r2SCAN gives the 24 Zn atoms in amorphous InGaZnO4 of low density (5.53 g/cm³) (defect-free, quenched sample 2) (remark: such values missed their lab check; a learned potential made the glass) a mean absolute C_Q(⁶⁷Zn) (all sites) of 25.1 MHz, a mean absolute value of C_Q (e²qQ/h) for ⁶⁷Zn in the 15 ZnO4 polyhedra of 23.4 MHz and a mean absolute value of C_Q (e²qQ/h) for ⁶⁷Zn in the 7 ZnO5 polyhedra of 22.1 MHz.